{"compound": "rhombohedral Sc₂S₃ (scandium(III) sulfide)", "space_group": "R3̄", "system": "neutral Sc vacancy (V_Sc) (site 3 of 3), 30-atom supercell", "method": "HSE06", "remark": "doubtful: a hybrid seldom loses a moment, so this one has probably kept a false state from its start", "computed widest gap near the Fermi level [eV]": 2.088, "computed gap between filled and empty levels [eV]": 0.000, "net spin moment of the cell [μB]": 0.000, "largest spin moment on one atom [μB]": 0.001, "experiment": "undoped Sc2S3 (Fddd): band gap 2.8 eV"}
{"compound": "orthorhombic AuBaGe₂Pd", "space_group": "Cmme", "method": "r2SCAN+SOC", "density of states within about 0.4 eV of the Fermi level [states/eV per atom]": 0.481}
{"compound": "orthorhombic Ag₂AlF₅ (010)", "space_group": "Immm", "system": "14.0 Å thick film", "method": "r2SCAN", "electron affinity [eV]": 5.70}
{"compound": "hexagonal C₂SV₄Zn", "space_group": "P6̄m2", "method": "PBEsol+DMFT", "largest lasting moment of a d shell in the paramagnet [μB]": 0.177, "largest instantaneous moment of a d shell [μB]": 1.812, "mass enhancement of the quasiparticles": 1.231}
{"compound": "monoclinic Ag₂Ga₂SSe₃ (100)", "space_group": "C2", "system": "10.9 Å thick film", "method": "r2SCAN", "ionization energy [eV]": 6.33}
{"compound": "orthorhombic Al₁₃Co₄", "space_group": "Pnnm", "system": "Si on the Al site (Si_Al) (site 8 of 15), sublattice concentration 1/78", "method": "MACE-MPA-0 (machine-learned potential)", "substitution energy [eV]": 0.43}
{"compound": "orthorhombic Br₂IV", "space_group": "Cmcm", "method": "r2SCAN+D3(BJ)", "largest spin moment on one atom [μB]": 1.953}
{"compound": "monoclinic AlGaN₄Sc₂", "space_group": "P2/m", "system": "Cd on the Al site (Cd_Al), sublattice concentration 1/4", "method": "HSE06", "computed widest gap near the Fermi level [eV]": 2.425, "computed gap between filled and empty levels [eV]": 0.000}